Calculated properties

5-atom Au cluster on hydroxylated monoclinic HfO2(-111), with 2.3 terminal OH and 2.3 bridging OH per nm², lowest form found, unreacted with the surface by rev-vdW-DF2 (remark: the same calculation in r2SCAN+rVV10 missed its lab check) → energy per atom to break the cluster up completely into isolated adatoms on the surface 1.27 eV, E_detach (one atom to an isolated adatom) 0.86 eV, excess energy per atom relative to the bulk metal 1.13 eV, mean adsorption energy per atom relative to free atoms (positive = exothermic) 2.24 eV, energy to split into supported clusters of 3 and 2 atoms 0.80 eV
Re2/Cu(100), lowest form found, unreacted with the surface by DFT (PBEsol) (remark: the same calculation in r2SCAN+rVV10 missed its lab check) → energy per atom to break the cluster up completely into isolated adatoms on the surface 1.58 eV, E_detach (one atom to an isolated adatom) 3.16 eV, excess energy per atom relative to the bulk metal 3.25 eV, mean adsorption energy per atom relative to free atoms (positive = exothermic) 5.53 eV